First-principles data

When Cs2Li2Br3Cl (P4mm) is calculated with revPBE+D3(BJ), the hole effective mass mh* harmonically averaged over directions is 0.900 m₀, the G_Hill is 6.99 GPa, the polycrystalline Young's modulus (Hill) is 18.19 GPa, the highest phonon frequency at q = 0 for the cell used in the calculation is 385.9 1/cm, the CsLiBr2–CsLiCl2 mixing energy (P4/nmm endmembers as reference) is 5.962 meV atom⁻¹ and the Poisson's ratio νH in the Hill approximation is 0.300.

We ran DFT-PBEsol on neutral interstitial Nb in MoW2NbSe8 (Pmm2) (24-atom simulation cell) (remark: doubtful) and found that its electronic density of states near the Fermi level (within about 0.4 eV) is 0.426 states/eV per atom.

We ran SevenNet-l3i5 (machine-learned potential) on a (11-20)-oriented B2NP surface (R3m) (slab thickness = 8.7 Å) and found that its γ_surf is 0.05 J/m^2.

We ran TPSS on Si substituting for Al (site 2 of 4) in IrAl (P3m1) (under -3% of biaxial strain in the (0001) plane, 1 in 16) and found that its electronic density of states near the Fermi level (within about 0.4 eV) is 0.541 states/eV per atom.

When Ni3Pt2PdGe2Si (Pm) is calculated with PET-OMat-S (machine-learned potential), the G_Hill is 42.67 GPa, the polycrystalline Young's modulus (Hill) is 118.2 GPa, the highest phonon frequency at q = 0 for the cell used in the calculation is 413.0 1/cm, the Pt3Ni3Ge2Si–Pd3Ni3Ge2Si mixing energy (Pm endmembers as reference) is -12.50 meV atom⁻¹, the Poisson's ratio νH in the Hill approximation is 0.385 and the longitudinal acoustic velocity (polycrystalline average) is 4.486 km/s.

When a Mn-on-Ti substitution in osbornite (titanium nitride) (1 out of 16) is calculated with DFT-PBE (remark: doubtful: a missing or small moment may come from starting with too little spin, or none), the electronic density of states near the Fermi level (within about 0.4 eV) is 0.495 states/eV per atom.

We ran LDA+U on Mn2SrBaO6 (P-6m2) (remark: not the ground state) and found that its net magnetic moment μ is 0.60 μ_B/atom.

We ran DFT (LDA) on a neutral H interstitial in HfZr3O8 (I-42m) (24-atom cell, from the pure elements) and found that its E_form is 2.53 eV.

We ran PBE+D3(BJ) on an As-on-Se substitution (site 1 of 3) in Mo2SSe3 (P3m1) (1 out of 12) and found that its substitution energy E_sub is 1.49 eV.

We ran DFT-HSE06 on the (100) face of Ge2Sb2Te5 (GST) (P-1) (slab thickness = 10.2 Å) and found that its ionization potential (IP) is 4.75 eV.

When NaLiLa2Ti4O12 (I4/mmm) is calculated with MACE-MPA-0 (machine-learned potential), the V/N is 11.9 Å³ per atom.

When an ultrathin sheet of Al2TeSe (R3m) (1L) is calculated with SevenNet-l3i5+D3(BJ) (machine-learned potential), the cleavage energy is 0.24 J/m^2.

We ran DFT-r2SCAN on a Ga-on-Si substitution (8-fold site) in ScYbSi2 (Amm2) (doped with 25% gallium, biaxially strained by +0.75% in the ordered crystal's own (100) plane) and found that its electronic density of states near the Fermi level (within about 0.4 eV) is 0.560 states/eV per atom.

We ran DFT-PBEsol on PbFe3Hf3Ge2 (P-62m) and found that its electronic density of states near the Fermi level (within about 0.4 eV) is 0.758 states/eV per atom.

When a W-on-Ta substitution in B2TaNbO8 (I-4m2) (1 out of 4) is calculated with HSE06@PBE, the calculated largest energy gap near the Fermi level is 2.950 eV, the calculated energy of the lowest unoccupied state relative to the highest occupied state is 1.839 eV, the total spin magnetic moment of the cell is 1 μ_B and the maximum local spin moment is 0.604 μ_B.

When CuAl7 (C2/m) is calculated with DFT-PBEsol, the electronic density of states near the Fermi level (within about 0.4 eV) is 0.375 states/eV per atom.